First-principles data

r2SCAN + SOC run on AgGaTe3Zn [Cm], holes (remark: The undoped crystal's own electrons and holes change the coefficient by 10 μV/K or more up to 10¹⁸ per cm³ at 600 K and up to 10¹⁹ at 900 K, and the second set's often at heavier doping and lower temperature too. Those values, of which some even have their sign reversed, hang on the gap, and on giving electrons and holes the same relaxation time. r2SCAN usually makes a gap too narrow. HSE06 gives these bands a gap of 0.83 eV) finished: peak thermoelectric power factor per relaxation time at room temperature = 8.2 ×10¹⁰ W/(m K² s), peak thermoelectric power factor per relaxation time at 600 K = 19 ×10¹⁰ W/(m K² s), peak thermoelectric power factor per relaxation time at 900 K = 29 ×10¹⁰ W/(m K² s)
r2SCAN + SOC run on ordered ZnSe0.5S0.5 [P3m1], mobile electrons finished: peak thermoelectric power factor per relaxation time at room temperature = 1.7 ×10¹⁰ W/(m K² s), peak thermoelectric power factor per relaxation time at 600 K = 4.6 ×10¹⁰ W/(m K² s), peak thermoelectric power factor per relaxation time at 900 K = 8.1 ×10¹⁰ W/(m K² s)
r2SCAN + SOC run on Cu2HgSe3SnTe [Cm], mobile electrons (remark: The undoped crystal's own electrons and holes change the coefficient by 10 μV/K or more up to 10¹⁹ per cm³ at 300 K, up to 10¹⁹ at 600 K and up to 10²⁰ at 900 K, and the second set's often at heavier doping and lower temperature too. Those values hang on the overlap, and on giving electrons and holes the same relaxation time. r2SCAN can close a real gap) finished: peak thermoelectric power factor per relaxation time at room temperature = 2.7 ×10¹⁰ W/(m K² s), peak thermoelectric power factor per relaxation time at 600 K = 9.8 ×10¹⁰ W/(m K² s), peak thermoelectric power factor per relaxation time at 900 K = 19 ×10¹⁰ W/(m K² s)
r2SCAN + SOC run on Al2Se3TeZn [P1], mobile electrons finished: peak τ-scaled power factor σS²/τ at room temperature under the constraint abs(S) ≥ 100 μV K⁻¹ = 2.7 ×10¹⁰ W/(m K² s), peak τ-scaled power factor σS²/τ at 600 K under the constraint abs(S) ≥ 100 μV K⁻¹ = 17 ×10¹⁰ W/(m K² s)
HSE06 + SOC run on BaMgSe2 [Cmcm], mobile electrons finished: peak thermoelectric power factor per relaxation time at room temperature = 2.9 ×10¹⁰ W/(m K² s), peak thermoelectric power factor per relaxation time at 600 K = 8.2 ×10¹⁰ W/(m K² s), peak thermoelectric power factor per relaxation time at 900 K = 15 ×10¹⁰ W/(m K² s)
HSE06 + SOC run on Ba2InSbO6 [Fm-3m], holes finished: peak thermoelectric power factor per relaxation time at room temperature = 30 ×10¹⁰ W/(m K² s), peak thermoelectric power factor per relaxation time at 600 K = 51 ×10¹⁰ W/(m K² s), peak thermoelectric power factor per relaxation time at 900 K = 61 ×10¹⁰ W/(m K² s)
r2SCAN + SOC run on La2Ni5C3 [P4/mbm], electrons (remark: The undoped crystal's own electrons and holes change the coefficient by 10 μV/K or more up to 10²¹ per cm³ at 300 K, up to 10²¹ at 600 K and up to 10²¹ at 900 K, and the second set's often at heavier doping and lower temperature too. Those values, of which some even have their sign reversed, hang on the overlap, and on giving electrons and holes the same relaxation time. r2SCAN can close a real gap) finished: peak thermoelectric power factor per relaxation time at room temperature = 4.7 ×10¹⁰ W/(m K² s), peak thermoelectric power factor per relaxation time at 600 K = 4.3 ×10¹⁰ W/(m K² s), peak thermoelectric power factor per relaxation time at 900 K = 3.5 ×10¹⁰ W/(m K² s)
r2SCAN + SOC run on SnI2 (tin(II) iodide) [C2/m], mobile electrons finished: peak thermoelectric power factor per relaxation time at room temperature = 9.2 ×10¹⁰ W/(m K² s), peak thermoelectric power factor per relaxation time at 600 K = 17 ×10¹⁰ W/(m K² s), peak thermoelectric power factor per relaxation time at 900 K = 23 ×10¹⁰ W/(m K² s)
r2SCAN + SOC run on IrSbSe [Pca2_1], mobile electrons (remark: The undoped crystal's own electrons and holes change the coefficient by 10 μV/K or more up to 10¹⁸ per cm³ at 900 K, and the second set's often at heavier doping and lower temperature too. Those values hang on the gap, and on giving electrons and holes the same relaxation time. r2SCAN usually makes a gap too narrow. HSE06 gives these bands a gap of 1.55 eV) finished: peak τ-scaled power factor σS²/τ at room temperature under the constraint abs(S) ≥ 100 μV K⁻¹ = 3.2 ×10¹⁰ W/(m K² s), peak τ-scaled power factor σS²/τ at 600 K under the constraint abs(S) ≥ 100 μV K⁻¹ = 20 ×10¹⁰ W/(m K² s)
HSE06 + SOC run on AgCuIn2Se4 [I-42m], mobile electrons finished: peak τ-scaled power factor σS²/τ at 900 K under the constraint abs(S) ≥ 100 μV K⁻¹ = 5.5 ×10¹⁰ W/(m K² s)
r2SCAN + SOC run on Pb4Zr3TiO12 (PZT 75/25) [Pm], holes finished: peak thermoelectric power factor per relaxation time at room temperature = 8.9 ×10¹⁰ W/(m K² s), peak thermoelectric power factor per relaxation time at 600 K = 26 ×10¹⁰ W/(m K² s), peak thermoelectric power factor per relaxation time at 900 K = 41 ×10¹⁰ W/(m K² s)
HSE06 + SOC run on Dion–Jacobson layered perovskite rubidium calcium tantalate, holes finished: peak thermoelectric power factor per relaxation time at room temperature = 21 ×10¹⁰ W/(m K² s), peak thermoelectric power factor per relaxation time at 600 K = 31 ×10¹⁰ W/(m K² s), peak thermoelectric power factor per relaxation time at 900 K = 37 ×10¹⁰ W/(m K² s)
r2SCAN + SOC run on AlNaP2S6 [Fdd2], mobile electrons finished: peak thermoelectric power factor per relaxation time at room temperature = 7.3 ×10¹⁰ W/(m K² s), peak thermoelectric power factor per relaxation time at 600 K = 17 ×10¹⁰ W/(m K² s), peak thermoelectric power factor per relaxation time at 900 K = 24 ×10¹⁰ W/(m K² s)
HSE06 + SOC run on Ag2PdO2 [Immm], holes finished: peak thermoelectric power factor per relaxation time at room temperature = 15 ×10¹⁰ W/(m K² s), peak thermoelectric power factor per relaxation time at 600 K = 42 ×10¹⁰ W/(m K² s), peak thermoelectric power factor per relaxation time at 900 K = 72 ×10¹⁰ W/(m K² s)
HSE06 + SOC run on CaH4P2O8 [P-1], holes (remark: The holes are so heavy that they may hop rather than move in bands, which the calculation assumes) finished: peak thermoelectric power factor per relaxation time at room temperature = 8.8 ×10¹⁰ W/(m K² s), peak thermoelectric power factor per relaxation time at 600 K = 9.5 ×10¹⁰ W/(m K² s), peak thermoelectric power factor per relaxation time at 900 K = 8.9 ×10¹⁰ W/(m K² s)
HSE06 + SOC run on Cu2GeO3 [Imm2], mobile electrons finished: peak thermoelectric power factor per relaxation time at room temperature = 2.7 ×10¹⁰ W/(m K² s), peak thermoelectric power factor per relaxation time at 600 K = 7.4 ×10¹⁰ W/(m K² s), peak thermoelectric power factor per relaxation time at 900 K = 13 ×10¹⁰ W/(m K² s)